Simulation summary

[LDA (VWN)] hexagonal RhRu7 (P-6m2, hexagonal), Mn on the Ru site (site 4 of 4), 14.3% Mn doping: N(E) within ~0.4 eV of EF = 0.960 states/eV per atom
[WC] In5Sn2Bi5 (C2/m), Mg substituting for Bi (12-fold site), 1 in 15: N(E) within ~0.4 eV of EF = 0.497 states/eV per atom
[HSE06] RhIn5 (I4/mcm), neutral Rh interstitial, 24-atom cell: N(E) within ~0.4 eV of EF = 0.301 states/eV per atom
[r2SCAN] orthorhombic Cu2Ag3CdMg2 (C222, orthorhombic): N(E) within ~0.4 eV of EF = 0.280 states/eV per atom, enthalpy of mixing ΔH_mix from the I4/mmm end members MgAg2Cu and MgCd2Cu = -12.44 meV atom⁻¹
[PBEsol] monoclinic La4GePTe2 (P2/m, monoclinic), neutral Te on the Ge site, 32-atom host supercell: N(E) within ~0.4 eV of EF = 0.391 states/eV per atom
[LAK] hexagonal CoTiSi (P-62m, hexagonal) (remark: doubtful: the average over energy may be far from the value at the Fermi level itself, and can even change the other way): N(E) within ~0.4 eV of EF = 0.597 states/eV per atom
[r2SCAN] monoclinic Ni3PdN (Cm, monoclinic), neutral missing Ni atom (site 2 of 4), 30-atom host supercell (remark: doubtful: the average over energy may be far from the value at the Fermi level itself, and can even change the other way): N(E) within ~0.4 eV of EF = 0.941 states/eV per atom
[r2SCAN] MnRuFeGa (R3m), Si substituting for Ga, 1 in 8: N(E) within ~0.4 eV of EF = 0.728 states/eV per atom, spin polarization near the Fermi level = -2.16 %, total magnetization of the cell = 0.129 μ_B, max. atomic spin moment ms = 3.438 μ_B
[r2SCAN] TiTaNb2Co12 (R3m), neutral Ti-on-Co antisite (next to 8 Co, 3 Nb and 1 Ti), 48-atom cell: N(E) within ~0.4 eV of EF = 0.857 states/eV per atom
[PBEsol] rhombohedral Al4N2PAs (R3m, rhombohedral), Ga on the Al site (site 4 of 4), 1 in every 16 substituted: N(E) within ~0.4 eV of EF = 0.124 states/eV per atom
[r2SCAN] trigonal Ga3In2NiY3 (P31m, trigonal): N(E) within ~0.4 eV of EF = 0.368 states/eV per atom
[PBEsol] Sc4AuAg2In (R-3m): N(E) within ~0.4 eV of EF = 0.883 states/eV per atom